When the reaction Nb-O + H2 → Nb-H + H-O of one molecule with one Nb-O bond in non-crystalline Nb₂O₅ (product state at one 3.99 Å bond chosen for a low-energy transition state, attacked Nb bonded to 6 O, leaving O bonded to 2 Nb at 55° and 167° to that bond) is calculated with r2SCAN+rVV10 (remark: a learned potential made the glass; other bonds change too; reducing the cations instead may be far more favourable; the attacked bond doesn't fully break), the distance from the attacked Nb to the leaving O is 3.80 Å, the distance from the attacked Nb to the molecule's attacking H is 1.77 Å, the distance from the molecule's attacking H to the transferred H is 1.88 Å and the distance from the leaving O to the transferred H is 0.98 Å.